Computed values

Ca2RhHfO6 in P21/c, at 300 K by r2SCAN meta-GGA → lattice heat conductivity 5.9 W/m-K, lattice thermal conductivity κl in the absence of isotopic disorder 5.9 W/m-K, κL at 100 nm grain size 3.9 W/m-K, lattice heat diffusivity 2.1 mm²/s, CV per unit volume 2.76 MJ/(m³ K), heat-capacity-weighted anharmonic linewidth (% of frequency) 1.8
GeIrTe in P21/c, T/K = 300 by r2SCAN meta-GGA → lattice thermal conductivity κL of an individual 100 nm crystallite along the a axis 8.4 W/m-K, b-axis lattice thermal conductivity of a single 100 nm grain 10 W/m-K, lattice thermal conductivity κL of an individual 100 nm crystallite along the c axis 9.4 W/m-K